First-principles data

S_i at the pure screw dislocation, b = (1/2)⟨111⟩, in Nb (Im-3m) (Burgers vector 1/2⟨111⟩, line along ⟨111⟩, one defect per 8.5 Å of line) was studied in GGA-PBEsol, where its nearest-neighbor distance of S in the bulk equals 2.24 Å and its q_Löwdin(S), bulk equals 0.23 e.